Crystal & Symmetry & Case & experimental value & Method & Result \\
\hline
rhombohedral SbAuF6 & #148 & at the lattice parameters of RuAuF6 & - & HSE & computed band gap 1.93 eV \\
tetragonal Ni4Cu5 & #139 & - & - & EAM (force field) & elastic constant C44 103.0 GPa; Poisson's ratio (Hill average) 0.273; longitudinal speed of sound in a polycrystal 5.039 km/s; transverse speed of sound in a polycrystal 2.818 km/s; elastic Debye temperature 414.8 K \\
tetragonal GeS2 & #92 & - & GeS2 (amorphous): optical gap = 3.07 eV & HSE & computed band gap 2.97 eV \\
orthorhombic VCo4Ga3 & #63 & - & - & r²SCAN & volume 11.7 Å³ per atom \\